First-principles data

1. c-In₂O₃, tin-on-indium substitution next to a magnesium-on-indium substitution, S = 1/2 center of charge +1 and roughly C1 symmetry, on one In site coordinated by 6 O at 2.18 Å on average and another by 6 O at 2.19 Å on average: r²SCAN on HSE06 geometries N↑ − N↓ summed over all In atoms -0.02 electrons, N↑ − N↓ summed over all Mg atoms -0.01 electrons, N↑ − N↓ summed over all O atoms 1.03 electrons, N↑ − N↓ summed over all Sn atoms 0.00 electrons